Relaxed structures from a DFT study of these cases:
- bis(cyclopentadienyl)ruthenium adsorbed on α-cristobalite SiO2(101) with 4.9 NH2 per nm²
- the reaction N-H* + RuCp2 → N-Ru(C5H5)* + CpH (RuCp2 = bis(cyclopentadienyl)ruthenium) on α-cristobalite SiO2(101) with 4.9 NH2 per nm²

They can include metastable forms and reference structures, such as a clean host or a free molecule. Learned potentials proposed many of the starting structures, and made any amorphous part.

A slab (C10H34N8O56RuSi32), relaxed in r2SCAN+rVV10 with the first 40 atoms held:
141
Lattice="12.8567 0 0 -2.0524 12.6918 0 0 0 30" pbc="T T F"
H 7.08 2.814 6
H 3.353 5.987 6
H -0.375 9.16 6
H 8.755 12.333 6
H 1.73 0.184 6.474
H 10.859 3.357 6.474
H 7.132 6.53 6.474
H 3.405 9.703 6.474
O 5.86 1.102 7.332
O 2.133 4.275 7.332
O 11.262 7.448 7.332
O 7.535 10.621 7.332
Si 6.589 2.542 7.355
Si 2.862 5.715 7.355
Si -0.866 8.888 7.355
Si 8.264 12.061 7.355
Si 2.254 0.294 7.843
O 9.266 0.518 7.774
Si 11.383 3.467 7.843
O 5.539 3.691 7.774
Si 7.656 6.64 7.843
O 1.812 6.864 7.774
Si 3.929 9.813 7.843
O 10.942 10.037 7.774
O 0 2.816 7.898
O 9.129 5.989 7.898
O 5.402 9.162 7.898
O 1.675 12.335 7.898
Si 5.232 0.017 8.345
O 2.383 1.84 8.29
Si 1.505 3.19 8.345
O 11.512 5.013 8.29
Si 10.634 6.363 8.345
O 7.785 8.186 8.29
Si 6.907 9.536 8.345
O 4.058 11.358 8.29
O 7.806 2.577 8.414
O 4.078 5.75 8.414
O 0.351 8.923 8.414
O 9.48 12.096 8.414
Si 9.104 1.72 8.85
O 10.408 2.673 8.866
Si 5.376 4.892 8.853
O 6.68 5.846 8.865
Si 1.649 8.065 8.852
O 2.954 9.019 8.866
Si 10.778 11.238 8.852
O -0.774 12.192 8.866
O 5.263 0.658 9.821
O 1.54 3.831 9.821
O 10.662 6.996 9.826
O 6.932 10.172 9.826
O 8.906 1.15 10.35
O 5.179 4.327 10.355
O 1.449 7.502 10.354
O 10.575 10.67 10.351
Si 4.661 0.434 11.296
O 0.148 2.183 11.316
Si 0.926 3.602 11.289
O 9.258 5.358 11.325
Si 10.051 6.769 11.297
O 5.565 8.515 11.339
Si 6.334 9.938 11.301
O 1.843 11.701 11.338
O 3.634 1.63 11.634
O -0.096 4.805 11.623
O 9.037 7.978 11.639
O 5.297 11.127 11.65
Si 9.465 1.329 11.857
Si 5.725 4.494 11.869
Si 2.005 7.673 11.865
Si -1.717 10.848 11.857
O 10.938 0.692 12.005
O 7.197 3.85 12.018
O 3.478 7.031 12
O -0.242 10.208 11.984
O 9.568 2.885 12.292
O 5.836 6.045 12.315
O 2.116 9.226 12.305
O -1.606 12.403 12.287
O 5.873 0.471 12.367
Si 12.467 1.094 12.387
O 2.118 3.624 12.378
Si 8.723 4.267 12.396
O 11.246 6.784 12.385
Si 5 7.431 12.401
O 7.535 9.973 12.381
Si 1.278 10.61 12.392
Si 3.416 2.748 12.798
Si -0.298 5.921 12.788
Si 8.841 9.104 12.794
Si 5.113 12.27 12.788
O 8.471 0.537 12.863
O 4.724 3.706 12.87
O 1.004 6.885 12.868
O 10.146 10.063 12.87
N -0.147 1.754 13.942
N 8.971 4.92 13.952
N 5.224 8.088 13.961
N 1.496 11.266 13.955
H -0.314 2.751 14.063
H 8.791 5.911 14.089
H 5.085 9.086 14.091
H 1.305 12.259 14.078
N 3.144 1.994 14.299
N -0.547 5.162 14.295
N 8.594 8.362 14.31
N 4.874 11.538 14.313
H 6.158 1.948 14.386
H 2.165 1.893 14.546
H 3.893 11.331 14.491
H 10.024 2.503 14.645
H 11.337 5.069 14.567
H 7.621 8.254 14.575
H 12.334 1.254 14.735
H 4.845 7.583 14.75
H 1.124 10.749 14.739
H 8.651 4.383 14.75
H 3.715 2.238 15.093
H 0.039 5.409 15.077
H 9.155 8.663 15.091
H 5.257 12.045 15.101
C 6.175 2.212 15.432
H 6.566 4.411 15.372
H 7.416 12.682 15.4
C 9.878 2.169 15.66
C 6.402 3.519 15.959
C 9.579 0.833 16.066
H 5.708 0.28 16.468
C 5.943 1.331 16.535
Ru 7.953 2.157 16.694
C 9.971 2.977 16.835
H 10.194 4.033 16.861
C 6.329 3.445 17.384
C 9.479 0.818 17.491
C 6.042 2.092 17.74
C 9.723 2.143 17.967
H 6.461 4.267 18.07
H 7.208 12.648 18.103
H 5.918 1.712 18.742
H 9.72 2.457 19

A slab (C10H34N8O56RuSi32), relaxed in r2SCAN+rVV10 with the first 40 atoms held:
141
Lattice="12.8567 0 0 -2.0524 12.6918 0 0 0 30" pbc="T T F"
H 7.08 2.814 6
H 3.353 5.987 6
H -0.375 9.16 6
H 8.755 12.333 6
H 1.73 0.184 6.474
H 10.859 3.357 6.474
H 7.132 6.53 6.474
H 3.405 9.703 6.474
O 5.86 1.102 7.332
O 2.133 4.275 7.332
O 11.262 7.448 7.332
O 7.535 10.621 7.332
Si 6.589 2.542 7.355
Si 2.862 5.715 7.355
Si -0.866 8.888 7.355
Si 8.264 12.061 7.355
Si 2.254 0.294 7.843
O 9.266 0.518 7.774
Si 11.383 3.467 7.843
O 5.539 3.691 7.774
Si 7.656 6.64 7.843
O 1.812 6.864 7.774
Si 3.929 9.813 7.843
O 10.942 10.037 7.774
O 0 2.816 7.898
O 9.129 5.989 7.898
O 5.402 9.162 7.898
O 1.675 12.335 7.898
Si 5.232 0.017 8.345
O 2.383 1.84 8.29
Si 1.505 3.19 8.345
O 11.512 5.013 8.29
Si 10.634 6.363 8.345
O 7.785 8.186 8.29
Si 6.907 9.536 8.345
O 4.058 11.358 8.29
O 7.806 2.577 8.414
O 4.078 5.75 8.414
O 0.351 8.923 8.414
O 9.48 12.096 8.414
Si 9.103 1.719 8.852
O 10.408 2.672 8.866
Si 5.376 4.893 8.852
O 6.682 5.845 8.866
Si 1.649 8.066 8.852
O 2.954 9.018 8.866
Si 10.777 11.238 8.853
O -0.774 12.191 8.866
O 5.277 0.654 9.821
O 1.528 3.825 9.828
O 10.666 7.002 9.822
O 6.94 10.173 9.825
O 8.9 1.152 10.352
O 5.169 4.334 10.354
O 1.448 7.502 10.354
O 10.571 10.671 10.352
Si 4.664 0.394 11.284
O 0.171 2.16 11.336
Si 0.945 3.581 11.308
O 9.317 5.329 11.329
Si 10.072 6.759 11.297
O 5.596 8.478 11.312
Si 6.342 9.915 11.296
O 1.843 11.662 11.291
O 3.62 1.576 11.623
O -0.083 4.767 11.685
O 9.035 7.943 11.651
O 5.3 11.094 11.657
Si 9.461 1.309 11.861
Si 5.738 4.479 11.862
Si 2.012 7.668 11.861
Si -1.719 10.83 11.86
O 10.939 0.673 11.981
O 7.221 3.856 11.963
O 3.485 7.026 11.99
O -0.244 10.189 11.974
O 9.567 2.857 12.319
O 5.821 6.021 12.347
O 2.116 9.218 12.316
O -1.612 12.38 12.311
O 5.858 0.417 12.373
Si 12.459 1.072 12.391
O 2.159 3.601 12.378
Si 8.738 4.248 12.388
O 11.279 6.798 12.369
Si 5.009 7.426 12.397
O 7.539 9.949 12.381
Si 1.274 10.605 12.379
Si 3.449 2.699 12.783
Si -0.284 5.924 12.809
Si 8.841 9.077 12.799
Si 5.108 12.24 12.795
O 8.47 0.504 12.86
O 4.766 3.642 12.851
O 1.026 6.876 12.873
O 10.15 10.032 12.868
N 8.942 4.913 13.948
N 5.209 8.127 13.939
N 1.49 11.298 13.918
N -0.183 1.731 13.953
H 5.112 9.139 14.004
H 1.346 12.299 14.033
H -0.38 2.719 14.082
H 8.755 5.905 14.069
H 3.294 5.303 14.225
N 3.208 1.931 14.289
N -0.541 5.234 14.349
N 8.587 8.342 14.318
N 4.861 11.513 14.32
H 2.225 1.807 14.518
H 11.336 5.107 14.587
H 7.612 8.244 14.581
H 3.884 11.415 14.581
H 12.327 1.206 14.742
H 8.576 4.395 14.734
H 4.711 7.702 14.714
H 2.509 8.811 14.678
H 1.168 10.801 14.736
H 3.692 2.328 15.082
H -0.026 5.634 15.12
H 9.149 8.642 15.099
H 5.408 11.847 15.099
C 3.374 5.19 15.296
H 5.448 5.908 15.747
C 2.335 8.624 15.726
H 1.401 4.291 15.831
H 0.244 7.834 15.753
C 4.504 5.522 16.105
C 2.357 4.672 16.155
C 1.138 8.098 16.3
Ru 2.795 6.737 16.711
H 4.258 9.27 16.675
C 3.263 8.864 16.787
C 2.851 4.7 17.495
C 4.178 5.229 17.465
C 1.329 8.006 17.714
C 2.643 8.48 18.015
H 4.823 5.372 18.317
H 2.318 4.374 18.375
H 0.606 7.647 18.431
H 3.086 8.542 18.997

A slab (C10H34N8O56RuSi32), relaxed in r2SCAN+rVV10 with the first 40 atoms held:
141
Lattice="12.8567 0 0 -2.0524 12.6918 0 0 0 30" pbc="T T F"
H 7.08 2.814 6
H 3.353 5.987 6
H -0.375 9.16 6
H 8.755 12.333 6
H 1.73 0.184 6.474
H 10.859 3.357 6.474
H 7.132 6.53 6.474
H 3.405 9.703 6.474
O 5.86 1.102 7.332
O 2.133 4.275 7.332
O 11.262 7.448 7.332
O 7.535 10.621 7.332
Si 6.589 2.542 7.355
Si 2.862 5.715 7.355
Si -0.866 8.888 7.355
Si 8.264 12.061 7.355
Si 2.254 0.294 7.843
O 9.266 0.518 7.774
Si 11.383 3.467 7.843
O 5.539 3.691 7.774
Si 7.656 6.64 7.843
O 1.812 6.864 7.774
Si 3.929 9.813 7.843
O 10.942 10.037 7.774
O 0 2.816 7.898
O 9.129 5.989 7.898
O 5.402 9.162 7.898
O 1.675 12.335 7.898
Si 5.232 0.017 8.345
O 2.383 1.84 8.29
Si 1.505 3.19 8.345
O 11.512 5.013 8.29
Si 10.634 6.363 8.345
O 7.785 8.186 8.29
Si 6.907 9.536 8.345
O 4.058 11.358 8.29
O 7.806 2.577 8.414
O 4.078 5.75 8.414
O 0.351 8.923 8.414
O 9.48 12.096 8.414
Si 5.374 4.891 8.843
Si 10.778 11.241 8.845
Si 9.103 1.719 8.853
O 10.407 2.674 8.865
O 6.68 5.844 8.866
Si 1.651 8.066 8.855
O 2.955 9.02 8.865
O -0.773 12.192 8.865
O 5.262 0.651 9.826
O 1.539 3.827 9.824
O 10.646 6.99 9.835
O 6.966 10.152 9.835
O 5.146 4.293 10.323
O 10.565 10.669 10.336
O 8.902 1.155 10.354
O 1.471 7.509 10.364
Si 4.653 0.452 11.303
O 0.108 2.208 11.317
Si 0.915 3.609 11.29
O 9.248 5.332 11.322
Si 10.041 6.742 11.306
O 5.569 8.515 11.327
Si 6.327 9.943 11.298
O 1.815 11.729 11.35
O 3.64 1.664 11.627
O -0.089 4.832 11.612
O 5.327 11.168 11.594
O 9.029 7.941 11.698
Si 5.716 4.492 11.819
Si -1.73 10.872 11.837
Si 9.444 1.311 11.87
O 7.176 3.815 11.949
Si 1.993 7.702 11.886
O 10.921 0.68 12.013
O -0.266 10.216 11.975
O 3.466 7.069 12.082
O 5.871 6.058 12.182
O 9.554 2.869 12.315
O 2.088 9.255 12.317
O -1.606 12.427 12.257
O 5.853 0.487 12.39
Si 12.447 1.105 12.385
O 2.093 3.621 12.393
Si 8.686 4.235 12.377
O 11.224 6.768 12.407
Si 5.013 7.422 12.387
O 7.498 9.966 12.427
Si 1.246 10.637 12.401
Si 3.416 2.774 12.798
O 4.704 3.762 12.85
Si -0.301 5.925 12.794
Si 8.827 9.116 12.791
O 10.106 10.108 12.834
Si 5.079 12.257 12.784
O 8.445 0.523 12.869
O 0.983 6.91 12.876
N -0.165 1.752 13.943
N 8.846 4.899 13.945
N 5.195 8.041 13.971
N 1.426 11.301 13.961
H -0.34 2.746 14.069
H 8.396 5.8 14.072
H 1.243 12.295 14.079
N 3.18 2.03 14.306
N -0.554 5.162 14.295
H 6.148 8.026 14.323
N 8.558 8.386 14.327
N 4.74 11.51 14.273
H 6.385 2.598 14.36
H 5.176 10.605 14.409
H 3.736 11.378 14.391
H 2.216 1.941 14.605
H 11.34 5.066 14.591
H 9.329 7.81 14.645
H 12.321 1.246 14.735
H 10.002 2.44 14.68
H 8.589 4.293 14.721
H 4.567 7.676 14.674
H 1.068 10.786 14.752
H 3.812 2.216 15.071
H 0.075 5.309 15.067
H 8.334 9.034 15.072
C 6.304 2.667 15.434
H 9.298 0.079 15.749
C 9.875 2.238 15.732
H 6.596 4.853 15.837
H 5.935 0.546 16.029
C 6.429 3.857 16.219
C 9.525 0.977 16.304
C 6.042 1.579 16.324
H 10.302 4.22 16.693
Ru 7.981 2.424 16.791
C 10.033 3.179 16.798
C 6.254 3.503 17.592
C 9.467 1.14 17.723
C 6.011 2.097 17.656
C 9.78 2.501 18.028
H 9.22 0.372 18.44
H 6.29 4.18 18.432
H 5.843 1.523 18.555
H 9.823 2.936 19.015

A slab (C10H34N8O56RuSi32), relaxed in r2SCAN+rVV10 with the first 40 atoms held:
141
Lattice="12.8567 0 0 -2.0524 12.6918 0 0 0 30" pbc="T T F"
H 7.08 2.814 6
H 3.353 5.987 6
H -0.375 9.16 6
H 8.755 12.333 6
H 1.73 0.184 6.474
H 10.859 3.357 6.474
H 7.132 6.53 6.474
H 3.405 9.703 6.474
O 5.86 1.102 7.332
O 2.133 4.275 7.332
O 11.262 7.448 7.332
O 7.535 10.621 7.332
Si 6.589 2.542 7.355
Si 2.862 5.715 7.355
Si -0.866 8.888 7.355
Si 8.264 12.061 7.355
Si 2.254 0.294 7.843
O 9.266 0.518 7.774
Si 11.383 3.467 7.843
O 5.539 3.691 7.774
Si 7.656 6.64 7.843
O 1.812 6.864 7.774
Si 3.929 9.813 7.843
O 10.942 10.037 7.774
O 0 2.816 7.898
O 9.129 5.989 7.898
O 5.402 9.162 7.898
O 1.675 12.335 7.898
Si 5.232 0.017 8.345
O 2.383 1.84 8.29
Si 1.505 3.19 8.345
O 11.512 5.013 8.29
Si 10.634 6.363 8.345
O 7.785 8.186 8.29
Si 6.907 9.536 8.345
O 4.058 11.358 8.29
O 7.806 2.577 8.414
O 4.078 5.75 8.414
O 0.351 8.923 8.414
O 9.48 12.096 8.414
Si 9.104 1.72 8.851
O 10.409 2.673 8.866
Si 5.375 4.892 8.852
O 6.68 5.846 8.865
Si 1.649 8.065 8.852
O 2.954 9.019 8.866
Si 10.778 11.239 8.853
O -0.773 12.191 8.866
O 5.264 0.65 9.826
O 1.538 3.829 9.824
O 10.68 7 9.822
O 6.928 10.173 9.826
O 8.907 1.155 10.352
O 5.169 4.325 10.352
O 1.445 7.498 10.352
O 10.57 10.681 10.356
Si 4.661 0.413 11.298
O 0.186 2.143 11.312
Si 0.938 3.577 11.294
O 9.285 5.332 11.296
Si 10.065 6.749 11.285
O 5.56 8.511 11.329
Si 6.337 9.93 11.303
O 1.841 11.681 11.33
O 3.632 1.606 11.645
O 9.033 7.944 11.617
O -0.102 4.759 11.652
O 5.313 11.122 11.677
Si 9.466 1.329 11.86
Si 5.733 4.488 11.86
Si 2.003 7.659 11.862
Si -1.724 10.834 11.866
O 10.939 0.689 12.003
O 7.208 3.847 11.978
O 3.479 7.022 11.988
O -0.247 10.2 11.979
O 9.57 2.881 12.307
O 5.84 6.04 12.305
O 2.107 9.209 12.314
O -1.628 12.379 12.339
O 5.861 0.444 12.379
Si 12.465 1.088 12.399
O 2.134 3.609 12.381
Si 8.725 4.266 12.38
O 11.256 6.768 12.376
Si 5 7.423 12.39
O 7.547 9.946 12.375
Si 1.273 10.597 12.392
Si 3.437 2.737 12.797
Si -0.297 5.9 12.795
Si 8.845 9.057 12.783
Si 5.113 12.273 12.806
O 8.471 0.541 12.865
O 4.744 3.693 12.869
O 1.01 6.858 12.862
O 10.147 10.02 12.864
N -0.172 1.784 13.942
N 8.946 4.951 13.922
N 5.225 8.082 13.949
H -0.269 2.796 14.014
H 8.795 5.951 14.043
N 1.486 11.259 13.951
H 5.044 9.073 14.082
H 1.307 12.253 14.075
N 3.186 1.996 14.314
N -0.541 5.165 14.317
N 8.602 8.279 14.284
N 4.89 11.579 14.349
H 7.848 11.297 14.396
H 7.619 8.161 14.513
H 2.211 1.884 14.571
H 10.081 2.461 14.643
H 11.339 5.065 14.579
H 3.921 11.453 14.619
H 12.203 1.351 14.722
H 8.637 4.445 14.74
H 4.883 7.559 14.742
H 1.125 10.742 14.739
H 3.739 2.305 15.098
H 0.008 5.494 15.096
H 9.089 8.669 15.079
H 10.351 11.948 15.146
H 5.441 11.958 15.107
C 8.22 11.318 15.408
H 7.719 1.602 15.595
C 9.845 2.286 15.681
C 9.539 11.689 15.81
C 8.592 1.83 16.19
H 6.462 10.631 16.614
C 7.484 10.979 16.585
Ru 10.143 0.379 16.698
H 11.747 2.832 16.73
C 10.728 2.48 16.789
C 9.612 11.598 17.234
C 8.702 1.736 17.613
C 8.342 11.157 17.713
H 10.478 11.817 17.84
C 10.021 2.139 17.982
H 7.924 1.417 18.29
H 8.077 10.986 18.746
H 10.415 2.178 18.986

A slab (C10H34N8O56RuSi32), relaxed in r2SCAN+rVV10 with the first 40 atoms held:
141
Lattice="12.8567 0 0 -2.0524 12.6918 0 0 0 30" pbc="T T F"
H 7.08 2.814 6
H 3.353 5.987 6
H -0.375 9.16 6
H 8.755 12.333 6
H 1.73 0.184 6.474
H 10.859 3.357 6.474
H 7.132 6.53 6.474
H 3.405 9.703 6.474
O 5.86 1.102 7.332
O 2.133 4.275 7.332
O 11.262 7.448 7.332
O 7.535 10.621 7.332
Si 6.589 2.542 7.355
Si 2.862 5.715 7.355
Si -0.866 8.888 7.355
Si 8.264 12.061 7.355
Si 2.254 0.294 7.843
O 9.266 0.518 7.774
Si 11.383 3.467 7.843
O 5.539 3.691 7.774
Si 7.656 6.64 7.843
O 1.812 6.864 7.774
Si 3.929 9.813 7.843
O 10.942 10.037 7.774
O 0 2.816 7.898
O 9.129 5.989 7.898
O 5.402 9.162 7.898
O 1.675 12.335 7.898
Si 5.232 0.017 8.345
O 2.383 1.84 8.29
Si 1.505 3.19 8.345
O 11.512 5.013 8.29
Si 10.634 6.363 8.345
O 7.785 8.186 8.29
Si 6.907 9.536 8.345
O 4.058 11.358 8.29
O 7.806 2.577 8.414
O 4.078 5.75 8.414
O 0.351 8.923 8.414
O 9.48 12.096 8.414
Si 9.105 1.721 8.85
O 10.409 2.674 8.866
Si 5.376 4.892 8.854
O 6.68 5.846 8.865
Si 1.649 8.065 8.852
O 2.954 9.019 8.865
Si 10.778 11.238 8.851
O -0.774 12.192 8.866
O 5.262 0.657 9.822
O 1.539 3.831 9.821
O 10.662 6.995 9.827
O 6.933 10.172 9.826
O 10.573 10.669 10.35
O 8.908 1.156 10.351
O 5.179 4.327 10.356
O 1.447 7.501 10.353
Si 4.658 0.428 11.294
O 0.151 2.18 11.316
Si 0.927 3.6 11.29
O 9.263 5.35 11.326
Si 10.052 6.764 11.298
O 5.572 8.503 11.33
Si 6.334 9.929 11.299
O 1.838 11.696 11.332
O 3.63 1.623 11.638
O -0.096 4.801 11.628
O 9.036 7.97 11.641
O 5.289 11.112 11.65
Si 9.464 1.328 11.86
Si 5.725 4.49 11.871
Si 2.005 7.671 11.862
Si -1.719 10.845 11.856
O 10.937 0.691 12.008
O 7.199 3.849 12.019
O 3.478 7.029 11.994
O -0.245 10.203 11.983
O 9.564 2.88 12.31
O 5.832 6.039 12.322
O 2.115 9.223 12.305
O -1.608 12.399 12.288
O 5.869 0.459 12.367
Si 12.467 1.092 12.388
O 2.121 3.623 12.377
Si 8.723 4.265 12.402
O 11.247 6.781 12.386
Si 5 7.428 12.398
O 7.533 9.968 12.38
Si 1.275 10.606 12.39
Si 3.416 2.743 12.799
Si -0.297 5.92 12.791
Si 8.839 9.099 12.795
Si 5.109 12.258 12.785
O 8.467 0.523 12.853
O 4.727 3.697 12.873
O 1.006 6.882 12.866
O 10.144 10.059 12.868
N -0.145 1.752 13.942
N 8.968 4.931 13.952
N 5.219 8.095 13.954
N 1.493 11.266 13.951
H -0.309 2.749 14.061
H 8.788 5.924 14.084
H 5.083 9.095 14.076
H 1.303 12.258 14.075
N 3.14 1.993 14.301
N -0.544 5.169 14.302
N 8.594 8.358 14.311
N 4.873 11.531 14.314
H 6.092 1.739 14.45
H 2.159 1.886 14.542
H 3.892 11.328 14.495
H 11.342 5.099 14.588
H 7.621 8.253 14.578
H 12.329 1.255 14.734
H 4.831 7.598 14.743
H 1.124 10.748 14.736
H 10.121 2.703 14.798
H 8.659 4.4 14.757
H 9.511 0.113 15.105
H 3.703 2.245 15.099
H 0.056 5.408 15.075
H 9.156 8.662 15.09
H 5.259 12.04 15.101
H 6.581 4.248 15.256
C 6.152 2.068 15.476
C 9.932 2.211 15.74
C 9.609 0.831 15.906
C 6.422 3.402 15.907
C 5.937 1.266 16.64
H 5.685 0.217 16.65
Ru 7.968 2.055 16.693
C 9.985 2.812 17.035
H 10.213 3.846 17.247
C 9.455 0.58 17.304
C 6.392 3.422 17.335
C 6.087 2.103 17.789
H 7.159 12.321 17.753
C 9.688 1.803 18.003
H 6.56 4.284 17.962
H 5.986 1.793 18.818
H 9.65 1.94 19.072

A slab (C10H34N8O56RuSi32), relaxed in r2SCAN+rVV10 with the first 40 atoms held:
141
Lattice="12.8567 0 0 -2.0524 12.6918 0 0 0 30" pbc="T T F"
H 7.08 2.814 6
H 3.353 5.987 6
H -0.375 9.16 6
H 8.755 12.333 6
H 1.73 0.184 6.474
H 10.859 3.357 6.474
H 7.132 6.53 6.474
H 3.405 9.703 6.474
O 5.86 1.102 7.332
O 2.133 4.275 7.332
O 11.262 7.448 7.332
O 7.535 10.621 7.332
Si 6.589 2.542 7.355
Si 2.862 5.715 7.355
Si -0.866 8.888 7.355
Si 8.264 12.061 7.355
Si 2.254 0.294 7.843
O 9.266 0.518 7.774
Si 11.383 3.467 7.843
O 5.539 3.691 7.774
Si 7.656 6.64 7.843
O 1.812 6.864 7.774
Si 3.929 9.813 7.843
O 10.942 10.037 7.774
O 0 2.816 7.898
O 9.129 5.989 7.898
O 5.402 9.162 7.898
O 1.675 12.335 7.898
Si 5.232 0.017 8.345
O 2.383 1.84 8.29
Si 1.505 3.19 8.345
O 11.512 5.013 8.29
Si 10.634 6.363 8.345
O 7.785 8.186 8.29
Si 6.907 9.536 8.345
O 4.058 11.358 8.29
O 7.806 2.577 8.414
O 4.078 5.75 8.414
O 0.351 8.923 8.414
O 9.48 12.096 8.414
Si 9.104 1.72 8.85
O 10.408 2.673 8.866
Si 5.376 4.892 8.853
O 6.68 5.846 8.865
Si 1.649 8.065 8.852
O 2.954 9.019 8.865
Si 10.778 11.238 8.851
O -0.774 12.192 8.866
O 5.263 0.658 9.821
O 1.54 3.832 9.82
O 10.661 6.996 9.826
O 6.931 10.172 9.826
O 8.906 1.151 10.35
O 5.179 4.328 10.356
O 1.449 7.502 10.354
O 10.574 10.671 10.351
Si 4.66 0.435 11.295
O 0.147 2.185 11.315
Si 0.926 3.603 11.288
O 9.257 5.359 11.326
Si 10.051 6.77 11.298
O 5.565 8.515 11.339
Si 6.333 9.938 11.301
O 1.842 11.702 11.338
O 3.633 1.631 11.633
O -0.096 4.807 11.622
O 9.038 7.979 11.64
O 5.296 11.128 11.649
Si 9.465 1.33 11.857
Si 5.725 4.495 11.87
Si 2.004 7.674 11.865
Si -1.717 10.849 11.856
O 10.938 0.693 12.007
O 7.197 3.851 12.019
O 3.478 7.032 12
O -0.243 10.208 11.983
O 9.567 2.886 12.292
O 5.835 6.046 12.316
O 2.115 9.227 12.305
O -1.606 12.404 12.285
O 5.872 0.471 12.367
Si 12.467 1.096 12.387
O 2.117 3.625 12.378
Si 8.722 4.268 12.398
O 11.246 6.785 12.385
Si 5 7.432 12.401
O 7.534 9.975 12.38
Si 1.277 10.611 12.392
Si 3.415 2.748 12.797
Si -0.299 5.921 12.788
Si 8.84 9.107 12.795
Si 5.112 12.271 12.787
O 8.47 0.538 12.862
O 4.724 3.706 12.871
O 1.003 6.886 12.868
O 10.146 10.066 12.87
N -0.145 1.755 13.941
N 8.97 4.921 13.953
N 5.223 8.091 13.961
N 1.494 11.267 13.955
H -0.313 2.751 14.063
H 8.789 5.913 14.09
H 5.084 9.09 14.089
H 1.304 12.26 14.077
N 3.141 1.993 14.297
N -0.546 5.161 14.295
N 8.593 8.367 14.312
N 4.873 11.539 14.313
H 6.144 1.928 14.391
H 2.161 1.892 14.542
H 3.893 11.332 14.49
H 11.337 5.072 14.568
H 7.618 8.261 14.576
H 12.336 1.254 14.735
H 10.031 2.525 14.655
H 4.845 7.587 14.75
H 1.12 10.75 14.738
H 8.652 4.385 14.751
H 3.71 2.237 15.093
H 0.04 5.409 15.075
H 9.152 8.673 15.092
H 5.257 12.046 15.101
C 6.166 2.197 15.436
H 6.567 4.393 15.364
H 7.422 12.69 15.357
C 9.884 2.171 15.663
C 9.584 0.828 16.04
C 6.402 3.505 15.956
H 5.699 0.271 16.482
C 5.936 1.322 16.543
Ru 7.954 2.142 16.692
C 9.973 2.956 16.853
H 10.194 4.011 16.902
C 6.337 3.437 17.381
C 9.479 0.783 17.464
C 6.045 2.087 17.745
C 9.72 2.098 17.968
H 6.476 4.261 18.063
H 7.205 12.601 18.057
H 5.926 1.711 18.749
H 9.714 2.391 19.006

A slab (C5H28N8O56RuSi32), relaxed in r2SCAN+rVV10 with the first 40 atoms held:
130
Lattice="12.8567 0 0 -2.0524 12.6918 0 0 0 30" pbc="T T F"
H 7.08 2.814 6
H 3.353 5.987 6
H -0.375 9.16 6
H 8.755 12.333 6
H 1.73 0.184 6.474
H 10.859 3.357 6.474
H 7.132 6.53 6.474
H 3.405 9.703 6.474
O 5.86 1.102 7.332
O 2.133 4.275 7.332
O 11.262 7.448 7.332
O 7.535 10.621 7.332
Si 6.589 2.542 7.355
Si 2.862 5.715 7.355
Si -0.866 8.888 7.355
Si 8.264 12.061 7.355
Si 2.254 0.294 7.843
O 9.266 0.518 7.774
Si 11.383 3.467 7.843
O 5.539 3.691 7.774
Si 7.656 6.64 7.843
O 1.812 6.864 7.774
Si 3.929 9.813 7.843
O 10.942 10.037 7.774
O 0 2.816 7.898
O 9.129 5.989 7.898
O 5.402 9.162 7.898
O 1.675 12.335 7.898
Si 5.232 0.017 8.345
O 2.383 1.84 8.29
Si 1.505 3.19 8.345
O 11.512 5.013 8.29
Si 10.634 6.363 8.345
O 7.785 8.186 8.29
Si 6.907 9.536 8.345
O 4.058 11.358 8.29
O 7.806 2.577 8.414
O 4.078 5.75 8.414
O 0.351 8.923 8.414
O 9.48 12.096 8.414
Si 9.104 1.719 8.852
O 10.408 2.673 8.867
Si 5.376 4.892 8.851
O 6.68 5.846 8.865
Si 1.649 8.065 8.852
O 2.954 9.019 8.866
Si 10.778 11.238 8.852
O -0.774 12.191 8.865
O 5.261 0.661 9.818
O 1.551 3.838 9.819
O 10.665 6.996 9.826
O 6.924 10.18 9.824
O 5.177 4.32 10.349
O 8.915 1.155 10.36
O 1.449 7.495 10.351
O 10.567 10.673 10.351
Si 4.65 0.423 11.287
O 0.172 2.171 11.29
Si 0.946 3.594 11.288
O 9.283 5.355 11.34
Si 10.069 6.77 11.304
O 5.581 8.505 11.331
Si 6.339 9.933 11.302
O 1.835 11.69 11.32
O 3.625 1.619 11.629
O -0.085 4.786 11.637
O 9.053 7.974 11.652
O 5.289 11.106 11.673
Si 9.498 1.341 11.856
Si 5.741 4.482 11.857
Si 2.015 7.666 11.858
Si -1.709 10.841 11.853
O 10.963 0.695 12.003
O 7.217 3.842 11.981
O 3.491 7.025 11.982
O -0.239 10.187 11.957
O 9.586 2.886 12.307
O 5.851 6.033 12.301
O 2.121 9.217 12.298
O -1.587 12.394 12.287
O 5.862 0.462 12.354
Si 12.498 1.093 12.375
O 2.134 3.614 12.383
Si 8.73 4.262 12.396
O 11.271 6.784 12.382
Si 5.013 7.416 12.386
O 7.547 9.973 12.371
Si 1.276 10.6 12.382
Si 3.438 2.74 12.794
Si -0.281 5.913 12.792
Si 8.85 9.107 12.801
Si 5.076 12.255 12.8
O 8.487 0.528 12.857
O 4.749 3.693 12.863
O 1.027 6.869 12.868
O 10.157 10.064 12.874
N -0.09 1.78 13.911
N 1.474 11.26 13.934
H -0.255 2.778 14.027
N 8.942 4.909 13.961
N 5.238 8.067 13.95
H 8.757 5.899 14.097
H 5.074 9.058 14.082
H 1.337 12.256 14.074
N 3.202 1.998 14.307
N -0.533 5.164 14.305
N 8.597 8.37 14.319
N 5.1 11.789 14.41
H 2.235 1.897 14.594
H 11.349 5.084 14.577
H 7.621 8.271 14.576
H 12.442 1.284 14.727
H 8.585 4.378 14.743
H 4.879 7.551 14.74
H 1.172 10.739 14.742
H 4.315 11.366 14.883
Ru 8.605 0.246 15.111
H 3.808 2.232 15.075
H 0.042 5.442 15.085
H 9.145 8.694 15.1
H 10.516 2.438 15.34
C 10.002 1.696 15.932
H 9.316 12.603 15.873
C 10.441 0.365 16.19
H 8.075 2.723 16.442
C 8.691 1.838 16.487
C 7.364 12.381 16.951
C 8.336 0.605 17.147
H 7.412 11.363 17.308
H 7.419 0.411 17.685
